First-principles data

| Formula | Case | Functional | Remark | HOMO level of the slab before the etch step (E_vac = 0) [eV] | Slab LUMO energy vs. vacuum before the reaction step [eV] | Difference in outward supercell dipole between the transition state and the starting surface (TS minus surface) [e Å] |
|---|---|---|---|---|---|---|
| amorphous SiO2 with 4.1 OH per nm² | etch step (*O)SiF3 + NH3(g) → *OH + SiF3(NH2)(g) (NH3 breaking the last Si-O back bond; once the site has reacted with 2 HF), at the Si that starts bonded to F at 1.56, F at 1.57, F at 1.57 and O at 1.60 Å, whose 1.60 Å bond breaks, 1.45 nm² cell | r2SCAN+rVV10 | one patch of a glass that a learned potential made; one site of one small amorphous model; the surface is metastable, as it has a lower form | -8.19 | -1.76 | 0.13 |